Compound; Space group; Theory; Remark; Heat of formation [eV per atom]
Mg6AgSn; P4/mmm; PBEsol; -; -0.1
CdO3Sn; Cmcm, orthorhombic; N12; -; -1.4
BaHfO6Sc2; R3, rhombohedral; r2SCAN; -; -3.6
ordered In0.5Ga0.5P0.75Sb0.25; Cmm2, orthorhombic; SG4; -; -0.1
Au2Se3Si; Cc, monoclinic; PET-OMat-S (machine-learned potential); -; -0.2
B19 PtV; -; LAK; -; -0.6
Ba3InO; Pm-3m, cubic; SevenNet-0 (machine-learned potential); -; -1.3
CaGa2O5Pb; Cm, monoclinic; PBEsol; -; -2.0
Al2Ru5Ta2Ti; P4/mmm, tetragonal; HSE06; -; -0.9
In4SnTe7; P-3m1, trigonal; LDA; doubtful: it includes the strain energy of another functional's geometry; -0.2
AgCu2Rh; Pmm2, orthorhombic; r2SCAN+SOC; -; 0.2
ordered BaMg0.75Zn0.25Ge; I-42m, tetragonal; HSE06; -; -0.6